Calculated properties

Li3Cs2At5 (space group No. 12) by r²SCAN+rVV10 → direction-averaged hole mass m_h (harmonic mean) 0.810 m_e
Ga3Ti2Hf (space group No. 164) by DFT (r2SCAN) → volume 17 Å³ per atom